Computed values

Calculations on the Ga_Si–P_Si center in 4H-silicon carbide (4H polytype, charge 0, on the Si site with 4 C at 1.89 to 1.90 Å and the Si site with 4 C at 1.88 to 1.89 Å, atom: P with 4 C at 1.78 to 1.83 Å, part of the defect) with HSE06 ΔSCF on r2SCAN geometries (remark: such values missed their lab check, which had only other elements) yield a P 2p core-level shift with respect to P_Si in the +1 charge state of -0.49 eV.
With r2SCAN ΔSCF, we obtain for Te on P's site in zinc-blende GaP [F-43m] (charge +1, atom: P with 4 Ga at 2.33 to 2.37 Å, 3.9 Å from the defect) (remark: such values missed their lab check, which had only other elements; one k-point can split like atoms by about 0.3 eV) a change in phosphorus 2p binding energy from its perfect-crystal value of 0.33 eV, an initial-state P 2p binding-energy shift with respect to the pristine crystal of 0.33 eV and a final-state contribution to the P 2p core-level shift relative to the perfect crystal of 0.00 eV.